Simulation summary

* one Sc atom on defect-free freestanding single-layer 1T-PtSe$_{2}$: r2SCAN+rVV10 (remark: this method missed its lab check; may not be converged) saddle-point energy for passing through, measured from the free-atom limit -4.15 eV, transition-state energy for passing through the sheet, relative to bulk Sc 0.04 eV
* single Mn atom on free-standing monolayer 1H-MoSe$_{2}$ with a V_MoSe3 vacancy complex (one Mo and three neighbouring Se, cut from the upper face): r2SCAN+rVV10 (remark: this method missed its lab check; the top is a crossing of two electronic states) saddle-point energy for passing through, measured from the free-atom limit -4.17 eV, transition-state energy for passing through the sheet, relative to bulk Mn -0.72 eV, saddle-point energy for permeation through the sheet, relative to an adatom on the pristine sheet -3.29 eV
* one Cr atom on defect-free freestanding single-layer 1T-PtSe$_{2}$: r2SCAN+rVV10 (remark: this method missed its lab check; may not be converged) saddle-point energy for passing through, measured from the free-atom limit -1.03 eV, transition-state energy for passing through the sheet, relative to bulk Cr 2.72 eV
* one Pb atom on a freestanding ML h-BN membrane with a tetra-vacancy (B site and its three nearest-neighbour sites empty): RPBE on r2SCAN+rVV10 geometries (remark: the same calculation in r2SCAN+rVV10 missed its lab check; the path didn't fully converge) saddle-point energy for passing through, measured from the free-atom limit 3.07 eV, saddle-point energy for permeation through the sheet, relative to an adatom on the pristine sheet 3.09 eV
* single Bi atom on Se-deficient freestanding monolayer InSe, one Se atom removed from the top surface: rev-vdW-DF2 on r2SCAN+rVV10 geometries (remark: the same calculation in r2SCAN+rVV10 missed its lab check; the path crosses beside the opening; may not be converged) saddle-point energy for passing through, measured from the free-atom limit 0.43 eV, saddle-point energy for permeation through the sheet, relative to an adatom on the pristine sheet 0.79 eV
* single V atom on freestanding pristine monolayer WSe$_{2}$ in the 1H phase: HSE06+rVV10 on r2SCAN+rVV10 geometries (remark: the same calculation in r2SCAN+rVV10 missed its lab check; the top is a crossing of two electronic states) saddle-point energy for passing through, measured from the free-atom limit 0.31 eV
* single Zr atom on unsupported 1H-phase MoS$_{2}$ monolayer with one substitutional O at an upper-face S site: r2SCAN+rVV10 (remark: this method missed its lab check) saddle-point energy for passing through, measured from the free-atom limit -1.05 eV, transition-state energy for passing through the sheet, relative to bulk Zr 4.91 eV, saddle-point energy for permeation through the sheet, relative to an adatom on the pristine sheet 1.91 eV
* one Co atom on free-standing monolayer h-BN with a 21.8° tilt boundary of pentagons and heptagons, with N-N bonds: rev-vdW-DF2 on r2SCAN+rVV10 geometries (remark: the same calculation in r2SCAN+rVV10 missed its lab check; the highest hop lies on one face, not in the crossing) saddle-point energy for passing through, measured from the free-atom limit 0.38 eV, saddle-point energy for permeation through the sheet, relative to an adatom on the pristine sheet 0.94 eV